Simulation summary

r²SCAN run on BaCa2Mg [I4/mmm] finished: volume = 43 Å³/atom
r2SCAN+U run on monoclinic V₅Pb₂O₁₂ [#13] finished: bulk over shear modulus = 1.56, longitudinal sound speed = 4.46 km/s, transverse sound speed = 2.63 km/s, mean sound speed = 2.91 km/s, Debye temperature = 366 K, minimum lattice thermal conductivity = 0.96 W/(m K)
r2SCAN+U run on triclinic CaCr₂P₂O₈ [#2] finished: formation energy = -2.6 eV/atom
r²SCAN run on orthorhombic ZnHf₄N₂ [#63] finished: reflectance (450 nm) = 48 %, reflectance (550 nm) = 46 %, reflectance (633 nm) = 48 %, reflectance (650 nm) = 49 %
r²SCAN run on Ti4Co3Pd [R-3m] (remark: metallic, and in good metals electrons carry most of the heat) finished: bulk over shear modulus = 2.51, longitudinal sound speed = 5.85 km/s, transverse sound speed = 2.98 km/s, mean sound speed = 3.34 km/s, Debye temperature = 413 K, minimum lattice thermal conductivity = 1.1 W/(m K)
r²SCAN run on orthorhombic beryllium silicon nitride finished: distance to the next valence band = 0.00 eV
HSE06 run on monoclinic CdMg₅O₆ [#12] finished: calculated least direct gap = 5.01 eV, calculated band gap with spin-orbit coupling = 4.55 eV
r²SCAN run on tetragonal AuRh₂Ta [#123] finished: mean Bader basin volume (Ta) = 12.6 Å³, mean Bader basin volume (Rh) = 15.6 Å³, mean Bader basin volume (Au) = 17.3 Å³
r²SCAN run on tetragonal CoLaN [#131] finished: electrons per atom (filled shells, N 2p) = 4.1, band centre from the Fermi level (filled shells, N 2p) = -4.32 eV
r²SCAN run on orthorhombic VCu₃Te₂S₂ [#35] finished: hole mass (along a) = 0.37 m_e, hole mass (along c) = 0.59 m_e, hole mass (along b) = 0.79 m_e
r²SCAN run on hexagonal Cu₂Pt₃Ba [#191] (remark: metallic, and in good metals electrons carry most of the heat) finished: electronic thermal conductivity by Wiedemann Franz at 300 K = 40 W/(m K), bulk over shear modulus = 2.26, longitudinal sound speed = 4.13 km/s, transverse sound speed = 2.18 km/s, mean sound speed = 2.43 km/s, Debye temperature = 276 K, minimum lattice thermal conductivity = 0.69 W/(m K)
r2SCAN+rVV10 run on monoclinic La₄SiTeS₂ [#10] finished: unscreened plasma energy of free electrons = 3.34 eV, least unscreened plasma energy over polarisations = 2.92 eV, lowest plasmon = 11.38 eV, sunlight absorbed by an opaque piece = 62 %, daylight through a 10 nm film = 57 %, width of hyperbolic range = 0.00 eV
r²SCAN run on VSnSb [Fddd] finished: elastic constant (C11) = 179 GPa, elastic constant (C12) = 30.2 GPa, elastic constant (C13) = 20.4 GPa, elastic constant (C22) = 164 GPa, elastic constant (C23) = 24.8 GPa, elastic constant (C33) = 161 GPa
r²SCAN run on SrCa2Ir [Cmcm] finished: interband ε2 (0.5 eV) = 33, interband ε2 (0.75 eV) = 22, interband ε2 (1 eV) = 25, interband ε2 (1.25 eV) = 22, interband ε2 (1.5 eV) = 14, interband ε2 (2 eV) = 15
r2SCAN+rVV10 run on triclinic BiAs₂S₄ [#1] finished: electron mass (along [101]) = 0.45 m_e, electron mass (at 13° from [1−1−1]) = 1.9 m_e, electron mass (at 16° from the normal to the ac plane) = 2.8 m_e
r2SCAN+rVV10 run on KCePo2 [R-3m] finished: electrons per atom (filled shells, Po 6p) = 4.7, band centre from the valence band top (filled shells, Po 6p) = -1.80 eV
r²SCAN run on YRuRhB2 [I-4m2] finished: electrons per atom (filled shells, Y 4d) = 1.8, band centre from the Fermi level (filled shells, Y 4d) = -2.93 eV, electrons per atom (filled shells, Ru 4d) = 7.3, band centre from the Fermi level (filled shells, Ru 4d) = -3.06 eV, electrons per atom (filled shells, Rh 4d) = 8.1, band centre from the Fermi level (filled shells, Rh 4d) = -3.60 eV
r2SCAN+rVV10 run on CoNSe [C2/m] finished: field gradient Vzz (Co) = -6.75 ×10²¹ V/m², field gradient's asymmetry (Co) = 0.35, quadrupole coupling size (Co) = 68.6 MHz, highest NQR line (Co) = 14.5 MHz, field gradient Vzz (N) = -11.4 ×10²¹ V/m², field gradient's asymmetry (N) = 0.00
HSE06 run on monoclinic GaNa₃B₄O₉ [#11] finished: calculated band gap = 6.4 eV
r2SCAN+rVV10 run on monoclinic IrBa₄SI₂ [#10] finished: calculated band gap with spin-orbit coupling = 0.00 eV
r²SCAN run on TiBiSb [Fmmm] finished: states at the Fermi level = 0.29 per eV per atom
r²SCAN run on NbMoGa [I4mm] finished: formation energy = -0.2 eV/atom
r²SCAN run on triclinic Ti₃Sc₄O₁₂ [#2] finished: electrons per atom (filled shells, Sc 3d) = 1.2, band centre from the valence band top (filled shells, Sc 3d) = -2.70 eV, electrons per atom (filled shells, Ti 3d) = 1.9, band centre from the valence band top (filled shells, Ti 3d) = -3.10 eV, electrons per atom (filled shells, O 2p) = 4.9, band centre from the valence band top (filled shells, O 2p) = -2.23 eV
r2SCAN + SOC run on orthorhombic GaLiF₄ [#65] finished: valence spin splitting = 0.00 meV, valence spin splitting coefficient α = 0.00 eV Å, conduction spin splitting = 0.00 meV, conduction spin splitting coefficient α = 0.00 eV Å